Calculated properties

Task: estimate the rev-vdW-DF2 result for the band of the Si-O stretch of OH bonded to Ru and Si (mixed with the Si-O stretch of OH bonded to Si; one mode per cell) at the reacting site before the step O-H* + O-Ru(C5H5)* → (O)2Ru* + CpH (earlier: RuCp2 binds at O-H and loses Cp as CpH) on amorphous SiO2 surface with 4.1 OH groups per nm² (1.5 nm² cell) (remark: one small patch, and a learned potential made the glass).
Answer: d_avg of the bonds involved in the stretching mode 1.651 angstrom

Q: What does r²SCAN+rVV10 give for the band of the Hf-Cl stretch of Cl bonded to Hf (mixed with the skeletal bend at Hf bonded to two Cl and three O; 2 modes per cell) at the reacting site before the step (O)2HfCl2* + H2O → (O)2HfCl(OH)* + HCl (earlier: HfCl4 binds at O-H and loses Cl as HCl, then the grafted group loses Cl as HCl to another O-H) on hydroxylated monoclinic HfO2(-111), with 2.3 terminal OH and 2.3 bridging OH per nm² (1.3 nm² cell)?
A: The d_avg of the bonds involved in the stretching mode is 2.345 angstrom and the k∥ (Cartesian, interatomic, along the bond) is 14.1 eV/Å².